HBr on hydroxylated hexagonal La2O3(0001) at 10.0 OH nm⁻², adsorbed without dissociation, 0.83/nm² | r2SCAN+rVV10 (remark: one of several forms of this termination; the surface is metastable, as it has a lower form; at best metastable, as a reacted form is lower in r2SCAN+rVV10) | shortest bond from adsorbate Br to surface La 3.72 Å | maximum change in Br–H bond length upon adsorption 0.010 Å